Calculated properties

At the r2SCAN+D3(BJ)-ATM level, a neutral O interstitial in Hf2GeSiO8 in Cmmm (24-atom cell) shows a theoretical largest energy gap near the Fermi level of 2.950 eV and a theoretical E_LUMO − E_HOMO of 2.950 eV.